First-principles data

When the reaction MoCp(CO)2(NO)(g) + 1/6 (CH3)3CNH2(g) → Mo(s) + 1/6 CH3C(CH2)CH3(g) + 11/8 CH2CHCCH(g) + 3/2 CO2(g) + 7/12 N2(g) is calculated with RPBE//rev-vdW-DF2 (remark: this method missed its lab check, putting depositions too far uphill), the reaction energy from total electronic energies is 1.32 eV, the ΔG_rxn (200 °C, each gas at 1 bar) is -0.69 eV, the ΔG_rxn (300 °C, each gas at 1 bar) is -1.08 eV and the ΔG_rxn (400 °C, each gas at 1 bar) is -1.47 eV.
When the reaction Ru(EtCp)(dmpd)(g) + 28 H2O(g) → Ru(s) + 14 CO2(g) + 38 H2(g) (dmpd: 2,4-dimethylpentadienyl) is calculated with rev-vdW-DF2 (remark: this method missed its lab check, putting depositions too far uphill), the reaction energy from total electronic energies is 13.63 eV, the ΔG_rxn (200 °C, each gas at 1 bar) is -4.91 eV, the ΔG_rxn (300 °C, each gas at 1 bar) is -7.37 eV and the ΔG_rxn (400 °C, each gas at 1 bar) is -9.93 eV.